Calculated properties

| Crystal | Theory | Remark | Shortest adsorbate-surface Ru-Ru bond length [angstrom] | Nearest-neighbour C_ads–Ru_surf distance [angstrom] | Nearest-neighbour O_ads–Ru_surf distance [angstrom] | r_max(Ru–C), adsorbate-internal bonds [angstrom] | C-C bond length of the adsorbed species [angstrom] | Intramolecular C–H bond length of the adsorbed species [angstrom] |
|---|---|---|---|---|---|---|---|---|
| Ru(C2H5)(CO)2 adsorbed on Ru(10-11) | rev-vdW-DF2 | some starts fell apart, so it may be short-lived | 2.55 | 1.96 | 2.20 | 2.51 | 1.50 | 1.15 |